Simulation summary

Q: What does r2SCAN+rVV10 give for the band of the symmetric C-H stretch of CH3 bonded to O (the lower in wavenumber of 2 such; one mode per cell) at the reacting site after the step O-H* + O-Hf(OMe)3* → (O)2Hf(OMe)2* + MeOH (earlier: Hf(OMe)4 monomer binds at O-H and loses OMe as MeOH) on OH-terminated amorphous SiO₂ (4.1 OH nm⁻²) (1.5 nm² per periodic cell) (remark: such values missed their lab check in r2SCAN+rVV10; one small patch, and a learned potential made the glass; the product may have lower forms)?
A: The harmonic vibrational frequency is 2937 cm^-1, the Morse estimate of the anharmonic vibrational wave number is 2806 cm^-1 and the ν̃_harm with H replaced by ²H is 2108 cm^-1.